{"compound": "near-interfacial V_O defect with one S atom added, a-HfO2 on a-InGa3Zn2O8", "system": "in the amorphous HfO2, 0.2 Å away from interface 1", "method": "hybrid DFT (HSE06)", "remark": "one site in one model; includes a wider rearrangement of the stack; a lower structure may be missing; the passivant doesn't stay bonded at the defect; an unsure charge correction; not checked against measurements", "ΔE_pass vs. orthorhombic S8 (exothermic < 0), E_F at midgap of a-InGa3Zn2O8 [eV]": -4.16, "energy of the passivation reaction with H2S that releases H2 (negative = exothermic), E_F at midgap of amorphous InGa3Zn2O8 [eV]": -3.74}
{"compound": "N vacancy–S complex in the interface region of SiO2 on Si3N4", "system": "in the amorphous SiO2, 1.1 Å away from interface 1", "method": "HISS", "remark": "one site in one model; the defect moves or rebonds away from this site; its rebonding leaves an atom further out short of a bond; not checked against measurements", "ΔE_pass vs. orthorhombic S8 (exothermic < 0), E_F at midgap of a-Si3N4 [eV]": -0.17, "energy of the passivation reaction with H2S that releases H2 (negative = exothermic), E_F at midgap of amorphous Si3N4 [eV]": 0.33}
{"compound": "V_N + S near the Al2O3/GaN(0001) interface", "system": "1.5 Å inside GaN from interface 1, Al2O3/GaN on the (0001) Ga face", "method": "HISS", "remark": "one site in one model; the defect moves or rebonds away from this site; includes a wider rearrangement of the stack; not checked against measurements", "passivation reaction energy (negative if exothermic) exchanging atoms with orthorhombic S8 (Fermi level at mid-gap of GaN) [eV]": -1.71, "passivation reaction energy (negative if exothermic) from H2S, releasing H2 (Fermi level at mid-gap of GaN) [eV]": -1.22}
{"compound": "ordinary Si-Si bond with one extra S, near the interface of Si4O5N2 with Si(001)", "system": "1.0 Å on the silicon side of interface no. 1", "method": "hybrid DFT (HSE06)", "remark": "one site in one model; not checked against measurements", "passivation reaction energy (negative if exothermic) exchanging atoms with orthorhombic S8 (Fermi level at mid-gap of Si) [eV]": -0.68, "passivation energy ΔE_pass with H2S as precursor and H2 as by-product (negative = exothermic), E_F at midgap of Si [eV]": -0.26}
{"compound": "a C dangling bond (backed by three C, a C on a Si site of the top layer) with added S near the interface of SiO2 on the polar faces of 4H-SiC (model 4)", "system": "1.1 Å into the 4H-SiC from interface 1, the Si face, (0001), of 4H-SiC against SiO2", "method": "hybrid DFT (HSE06)", "remark": "one site in one model; the site was built around H, so may be tight; a lower structure may be missing; its depth differs with its charge; not checked against measurements", "passivation reaction energy (negative if exothermic) exchanging atoms with orthorhombic S8 (Fermi level at mid-gap of 4H-SiC) [eV]": 0.87, "passivation reaction energy (negative if exothermic) from H2S, releasing H2 (Fermi level at mid-gap of 4H-SiC) [eV]": 1.29}
{"compound": "SiO2 on (001)-oriented Si (structure model 3)", "system": "Si dangling bond (backed by three Si, a centre of the Pb family) with added S near the interface, 0.9 Å on the silicon side of interface no. 1", "method": "HISS", "remark": "one site in one model; the site was built around H, so may be tight; a lower structure may be missing; the passivant also bonds to other atoms; its rebonding leaves an atom further out short of a bond; not checked against measurements", "passivation reaction energy (negative if exothermic) exchanging atoms with orthorhombic S8 (Fermi level at mid-gap of Si) [eV]": -1.29, "passivation energy ΔE_pass with H2S as precursor and H2 as by-product (negative = exothermic), E_F at midgap of Si [eV]": -0.79}
{"compound": "an O vacancy with added S near the interface of amorphous SiO2 on monolayer MoS2", "system": "1.8 Å into the amorphous SiO2 from interface 1", "method": "r2SCAN+rVV10", "remark": "one site in one model; not checked against measurements", "passivation reaction energy (negative if exothermic) exchanging atoms with orthorhombic S8 (Fermi level at mid-gap of monolayer MoS2) [eV]": -2.65, "passivation reaction energy (negative if exothermic) from H2S, releasing H2 (Fermi level at mid-gap of monolayer MoS2) [eV]": -2.47}